IrNi3Cu4 (space group #35) by PBEsol → polycrystalline longitudinal sound velocity 5.292 km s⁻¹, isotropic aggregate VS 2.631 km s⁻¹, θD from the mean sound velocity 390.9 K
VMoPd8 (space group #83) by r²SCAN → cell volume per atom 15 Å^3/atom
Ti6In2N (space group #164), at 4.5 GPa by r2SCAN+SOC → near-Fermi-level density of states (DOS, window half-width ≈ 0.2 eV) 1.041 states/eV per atom
Ir7Ag (space group #42) by r²SCAN (remark: doubtful: it includes the strain energy of another functional's geometry) → ΔHf 0.2 eV per atom
ordered Cs0.75Rb0.25Br (space group #229) by PBEsol → lowest ω_opt(Γ) (< 0 if imaginary) 32.57 1/cm, ε∞ (isotropic average) 3.135, static refractive index n(0) averaged over directions 1.770, extraordinary minus ordinary refractive index 0.000
In2GaBNP3 (space group P1), -2% biaxial strain in the (010) plane by HSE06 → computed VBM–CBM gap 0.7 eV
FeSiAl (space group #107) by PET-OMat-S (machine-learned potential) → lowest ω_opt(Γ) (< 0 if imaginary) 265.9 1/cm
Pd2AuTe6 (space group #162), biaxial ε∥ = +2.4%, (0001) plane by PBEsol → cell volume per atom 25 Å^3/atom
Sc4CoAg2Ga (space group #166) by r2SCAN+rVV10 → ΔHf -0.4 eV per atom
WAlO4 (space group #12), biaxial ε∥ = +1.2%, (001) plane by r²SCAN (remark: doubtful) → electron effective mass 3.87 m_0
C4H5N2O3P (space group #14), at 1 GPa by r2SCAN+D3(BJ) → longest N–neighbour distance in the first coordination sphere 1.342 Å, volumetric change -7.823 %
AlBN2 (space group #115), biaxial ε∥ = -3%, (110) plane by WC (remark: doubtful) → directionally averaged hole effective mass (harmonic mean) 0.943 m_0